## LiSr$_{2}$AgO$_{4}$ (lithium strontium silver oxide) [P4/mmm], uniaxial strain ε = +1.5% along [001]
rVV10 results
strain-induced change in total energy: 1.490 meV per atom
uniaxial normal stress (compression negative): 2.223 GPa

## ordered InP$_{0.5}$As$_{0.5}$ [P3m1], (0001) in-plane biaxial strain of -1.2%
GFN1-xTB (tight binding) results
strain-induced change in total energy: 2.687 meV per atom
avg. in-plane stress (+ = tension): -1.303 GPa

## KLaSe$_{2}$ (potassium lanthanum selenide) [P6$_{3}$/mmc]
DFT (PBEsol) results
c$_{13}$: 19.31 GPa
c$_{33}$: 51.62 GPa
c$_{44}$: 17.60 GPa
Poisson's ratio (Voigt–Reuss–Hill average): 0.259
longitudinal wave speed c$_{L}$ in a polycrystal: 3.682 km s⁻¹
polycrystalline transverse sound velocity: 2.099 km s⁻¹

## La3Zn2Al [P4/mmm]
SevenNet-l3i5 (machine-learned potential) results
remark: without LO-TO splitting
ω$_{max}$(Γ): 189 1/cm